## Be3La2As2P2 [Amm2]
PBE results
enthalpy of formation: -0.63 eV atom⁻¹

## molybdic anhydride-II [P2_1/m, monoclinic]
vdW-DF-cx results
electron effective mass: 0.94 mₑ

## SnCdCu2O4 [C2/m, monoclinic], Zn substitutional on Cu, 12.5% Zn doping
PBEsol results
theoretical energy gap between occupied and unoccupied states: 0.000 eV

## Sc6YN7 [R-3m, rhombohedral], O substitutional on N (site 4 of 4), 14.3% O doping
PBEsol results
average DOS within approximately ±0.4 eV of the Fermi level: 0.136 states/eV per atom

## rock salt titanium(IV) carbide
LDA results
average DOS within approximately ±0.4 eV of the Fermi level: 0.159 states/eV per atom

## CoMnSi [Pnma, orthorhombic], (010) surface, 7.1 Å thin film
PET-OMat-S (machine-learned potential) results
surface energy per unit area: 2.44 J/m^2

## Mg4SnSiO8 [F-43m]
PBE+D3 results
mixing energy relative to Mg2SiO4 and Mg2SnO4 in the Fd-3m structure: 32.05 meV atom⁻¹

## InAlO3 [R3c], (11-20) surface, 5.2 Å film
optB88-vdW results
remark: doubtful: it includes the strain energy of another functional's geometry
surface energy per unit area: 1.43 J/m^2

## δ3-molybdenum mononitride, neutral N-site vacancy (site 2 of 2), 32-atom cell, N-rich growth conditions
PBEsol results
ΔEf: 2.08 eV

## SnTi2HfY4O14 [C2/m, monoclinic]
MACE-MPA-0 (machine-learned potential) results
enthalpy of formation: -3.35 eV atom⁻¹

## caesium peroxide [Immm, orthorhombic], N substitutional on O, substitution level 1/16
RPBE+D3 results
remark: doubtful: it includes the strain energy of another functional's geometry
energy of substitution: 2.80 eV

## SrPt2 [Fd-3m], Ba substituting for Sr, 1 in 8
revTPSS results
average DOS within approximately ±0.4 eV of the Fermi level: 0.553 states/eV per atom

## HfNb2VC4 [R3m]
PBE results
lattice parameter a: 3.152 Å
c-axis lattice parameter: 30.71 Å

## VCa3CAs2 [P-6m2, hexagonal], Lu substitutional on vanadium, substitution level 1/4
PBEsol results
average DOS within approximately ±0.4 eV of the Fermi level: 0.618 states/eV per atom
near-EF spin polarization: 21.10 %
total spin moment per cell: 6.216 μB
maximum spin magnetic moment on a single atom: 1.620 μB

## RuZrSr2O6 [P4/mmm, tetragonal]
PBEsol results
near-EF spin polarization: -9.93 %
maximum spin magnetic moment on a single atom: 0.578 μB

## MgIn2Se4 [R-3m], sheet, 2 layers
rev-vdW-DF2 results
conduction band minimum below the vacuum level: 5.04 eV